DFT results

Task: estimate the r²SCAN+rVV10 result for a Pt atom (in C2H6Pt; bonded to 2 C, and to 2 Si of the surface) of reacted Pt(MeCp)Me3 (split into C8H13Pt (on Si) and CH3 (on Si)) on clean Si(100)-p(2×2) with buckled dimers (adsorbed at an areal density of 0.85/nm²) (remark: other products may be lower).
Answer: smallest bond length d(Pt–C) 2.06 angstrom, d_max(Pt–C) 2.10 angstrom, shortest adsorbate–surface Pt–Si distance 2.37 angstrom, longest Pt–Si(surf) bond length 2.51 angstrom and z − z(top heavy atom of the adsorbate-free surface) 1.5 angstrom